Computed values

| Compound | Symmetry | Method | Result |
|---|---|---|---|
| TiTa2Rh | P4mm | r²SCAN | elastic constant (C11) 259 GPa; elastic constant (C12) 210 GPa; elastic constant (C13) 154 GPa; elastic constant (C33) 270 GPa; elastic constant (C44) 91.0 GPa; elastic constant (C66) 86.9 GPa |
| H6O16S4Zn | P2_1/c | r²SCAN+rVV10 | elastic constant (C46) -5.0 GPa |
| ordered FeTe0.25Se0.75 | Amm2 | r²SCAN+rVV10 | elastic constant (C11) 69.3 GPa; elastic constant (C12) 25.2 GPa; elastic constant (C13) 12.7 GPa; elastic constant (C22) 67.9 GPa; elastic constant (C23) 12.7 GPa; elastic constant (C33) 27.7 GPa |
| F6O2V3 | P-1 | r²SCAN+U | elastic constant (C11) 136 GPa; elastic constant (C12) 69.7 GPa; elastic constant (C13) 62.8 GPa; elastic constant (C22) 144 GPa; elastic constant (C23) 45.9 GPa; elastic constant (C33) 159 GPa |
| AgAl2Y4Zn | R-3m | r²SCAN | elastic constant (C11) 130 GPa; elastic constant (C12) 40.3 GPa; elastic constant (C13) 31.4 GPa; elastic constant (C33) 141 GPa; elastic constant (C44) 34.8 GPa; elastic constant (C14) -13.5 GPa |
| Np2Mo3Si4 | P21/c | r²SCAN | elastic constant (C44) 85.8 GPa; elastic constant (C55) 96.1 GPa; elastic constant (C66) 97.2 GPa; elastic constant (C15) -12.6 GPa; elastic constant (C25) -4.2 GPa; elastic constant (C35) 11.9 GPa |
| N2SiSr2 | Cmce | r²SCAN | elastic constant (C44) 40.2 GPa; elastic constant (C55) 8.3 GPa; elastic constant (C66) 44.5 GPa |
| strontium lithium nitridoaluminate | P-1 | r²SCAN | elastic constant (C45) 5.0 GPa; elastic constant (C46) -1.8 GPa; elastic constant (C56) -4.7 GPa |
| AuGa3Sr4 | Pmm2 | r²SCAN | elastic constant (C44) 19.3 GPa; elastic constant (C55) 13.3 GPa; elastic constant (C66) 19.9 GPa |
| CCo2ScSi | Cmcm | r²SCAN | elastic constant (C44) 63.7 GPa; elastic constant (C55) 125 GPa; elastic constant (C66) 82.4 GPa |
| monoclinic rubidium dihydrogen phosphate | P2_1/c | r²SCAN | elastic constant (C44) 8.5 GPa; elastic constant (C55) 11.8 GPa; elastic constant (C66) 14.6 GPa; elastic constant (C15) 5.8 GPa; elastic constant (C25) -4.8 GPa; elastic constant (C35) -6.1 GPa |
| Ca2O6ScW | C2/m | r²SCAN+U | elastic constant (C44) 75.2 GPa; elastic constant (C55) 109 GPa; elastic constant (C66) 71.5 GPa; elastic constant (C15) -2.1 GPa; elastic constant (C25) -24.9 GPa; elastic constant (C35) -13.7 GPa |